Simulation summary

Calculations on hafnium triselenide [P21/m, monoclinic] with r2SCAN+rVV10 yield a phonon contribution to the Helmholtz free energy (T = 50 K) of 26 meV per atom, a phonon contribution to the Helmholtz free energy (T = 100 K) of 21 meV per atom, a phonon contribution to the Helmholtz free energy (T = 200 K) of -1 meV per atom, a phonon contribution to the Helmholtz free energy (T = 298 K) of -35 meV per atom, a phonon contribution to the Helmholtz free energy (T = 600 K) of -181 meV per atom and a phonon contribution to the Helmholtz free energy (T = 1000 K) of -436 meV per atom.
With HSE06 + spin-orbit coupling, we obtain for electrons in In2O3 [Pbca] a Seebeck coefficient at 900 K and a carrier concentration of 1e+18 cm⁻³ of -433 μV K⁻¹, a Seebeck coefficient at 900 K and a carrier concentration of 1e+19 cm⁻³ of -241 μV K⁻¹ and a Seebeck coefficient at 900 K and a carrier concentration of 1e+20 cm⁻³ of -85 μV K⁻¹.
Calculations on CaCrTi(PO4)3 [R3c] with r2SCAN+U yield a Ca-projected mean phonon frequency of 192 1/cm, a Cr-projected mean phonon frequency of 325 1/cm, a Ti-projected mean phonon frequency of 334 1/cm, a P-projected mean phonon frequency of 650 1/cm and an O-projected mean phonon frequency of 510 1/cm.
Calculations on electrons in ZnBe2Se3 [Cc] with HSE06 + spin-orbit coupling yield a Seebeck coefficient at room temperature and a carrier concentration of 1e+18 cm⁻³ of -402 μV K⁻¹, a Seebeck coefficient at room temperature and a carrier concentration of 1e+19 cm⁻³ of -220 μV K⁻¹, a Seebeck coefficient at room temperature and a carrier concentration of 1e+20 cm⁻³ of -103 μV K⁻¹ and a Seebeck coefficient at room temperature and a carrier concentration of 1e+21 cm⁻³ of -27 μV K⁻¹.
With r2SCAN, we obtain for BaZnPF [P4/nmm] an enthalpy of formation of -2.11 eV atom⁻¹.
Calculations on potassium yttrium polyphosphate [P21, monoclinic] with r2SCAN yield a max. polar LO freq. of 1337 1/cm.
With r2SCAN, we obtain for Ti2NbSi2 [P4/mbm, tetragonal] a resistivity temperature coefficient α at room temperature of 0.41 % per K, an electrical resistivity at 77 K of 1.6 μΩ cm, a 8 nm wire resistivity at room temperature along the best of three axes of 33 μΩ cm, a current-weighted average electron MFP ⟨ℓ⟩ at room temperature of 9.5 nm, a Drude relaxation time at room temperature of 21 fs and a Wiedemann–Franz electronic thermal conductivity at room temperature of 38 W m⁻¹ K⁻¹.
Calculations on Ag2GaBSe4 [I-4] (at 300 K) with r2SCAN yield a lattice thermal conductivity along the a axis of 0.75 W m⁻¹ K⁻¹, a lattice thermal conductivity κl in the b direction of 0.75 W m⁻¹ K⁻¹ and a lattice thermal conductivity along the c axis of 0.53 W m⁻¹ K⁻¹.
Calculations on Ba3Sc2S6 [I4/mmm] (at 300 K) with r2SCAN+rVV10 yield a lattice thermal conductivity along the a axis of 2.5 W m⁻¹ K⁻¹, a lattice thermal conductivity κl in the b direction of 2.5 W m⁻¹ K⁻¹ and a lattice thermal conductivity along the c axis of 1.3 W m⁻¹ K⁻¹.
With r2SCAN, we obtain for lanthanum calcium oxoborate [Cm, monoclinic] an electronic dielectric constant of 3.05, an ε_ion of 8.34, an index of refraction (n) of 1.75, a birefringence magnitude of 0.033, a sub-bandgap reflectance of 0.074 and an electronic contribution to the polarizability of 22.5 Å³ per formula unit.
With r2SCAN, we obtain for Bi4V2O11 [Cm, monoclinic] a n for E ∥ (θ = 54° from z, φ = 180° from x) of 2.322, a refractive index for light polarized along the b axis of 2.344 and a n for E ∥ (θ = 36° from z, φ = 0° from x) of 2.390. In the lab, Bi2VO5.5 (alloy) shows a refractive index of 2.42 (visible range, exact wavelength not stated; sol-gel film annealed at 650 C, spectroscopic ellipsometry).
Calculations on MgH2Se2O8 [P21/c, monoclinic] with r2SCAN yield an rms displacement u_rms of Se along [100] at T = 298 K of 0.097 Å, an RMS atomic displacement (Se, b axis, 298 K) of 0.090 Å, a r.m.s. amplitude of thermal vibration of Se along the c-axis at T = 298 K of 0.103 Å, an rms displacement u_rms of O along [100] at T = 298 K of 0.135 Å, an RMS atomic displacement (O, b axis, 298 K) of 0.129 Å and a r.m.s. amplitude of thermal vibration of O along the c-axis at T = 298 K of 0.134 Å.